DFT results

At the r2SCAN meta-GGA level, Pd₃Au(100) (No. 139) (5.9 Å thick) shows a calculated E_gap of 0.00 eV.
According to vdW-DF2, the (010) surface of Ag2HgGeSeTe3 (Cm) (8.9 Å film) has an EA of 4.68 eV.
According to HSE06 hybrid DFT, a Ti dopant on a Sc site in Sc₂SbBi (No. 194) (sublattice concentration 1/16) (remark: doubtful: it includes the strain energy of another functional's geometry) has an energy of substitution of 1.66 eV.
According to DD-r2SCANH, a neutral S vacancy defect (next to 1 Cd and 3 Zn) in Cd₄Zn₂S₃Se₃ (No. 8) (36-atom simulation cell) has a calculated width of the largest electronic gap close to E_F of 2.387 eV and a calculated HOMO-LUMO gap of 2.387 eV.
At the DFT (PBEsol) level, BaIrP (No. 64) shows an average DOS within approximately ±0.4 eV of the Fermi level of 0.456 states/eV per atom, a Hill-averaged shear modulus G_H of 35.12 GPa, an E_VRH of 93.22 GPa, a Hill-averaged Poisson ratio of 0.327, a longitudinal sound velocity v_l (polycrystalline) of 4.063 km s⁻¹ and a v_t (polycrystal) of 2.058 km s⁻¹.
At the r2SCAN meta-GGA level, a Bi dopant on a Cr site in Fr₂CrSe₂ (No. 72) (sublattice concentration 1/6) shows an average DOS within approximately ±0.4 eV of the Fermi level of 0.328 states/eV per atom, a total spin magnetic moment of the cell of 21 μB and a largest single-site spin moment (m_max) of 3.958 μB.
At the GW (G0W0@PBE) level, BaSr3O4 (Cmmm) shows a calculated width of the largest electronic gap close to E_F of 4.063 eV and a calculated HOMO-LUMO gap of 4.063 eV.
At the r2SCAN meta-GGA level, Zr₄Ta₃Nb₄VN₄ (No. 107) shows an average DOS within approximately ±0.4 eV of the Fermi level of 0.685 states/eV per atom and an enthalpy of mixing ΔH_mix from the P4mm end members ZrTaNbN and ZrNbVN of 15.50 meV/atom.
At the DFT-LDA level, InAl4As3Sb2 (Cm) shows a calculated width of the largest electronic gap close to E_F of 0.833 eV and a calculated HOMO-LUMO gap of 0.833 eV.
According to optPBE-vdW, a (112̄0)-cut slab of MgSc₂Au₄In (~12 Å slab cut parallel to {110} of the cubic parent structure, with Ga occupying the outermost In sites) has an electron work function of 4.13 eV.
At the DFT (PBEsol) level, ordered Ga₂Te₂.₅Se₀.₅ (No. 1) shows a harmonic mean of the directional hole effective masses of 0.216 m0 and an enthalpy of mixing ΔH_mix from the Cc end members Ga₂Se₃ and Ga₂Te₃ of 5.117 meV/atom.
According to DD-RSH-CAM, YScIn₂N₄ (No. 11) has a calculated width of the largest electronic gap close to E_F of 2.175 eV and a calculated HOMO-LUMO gap of 2.175 eV.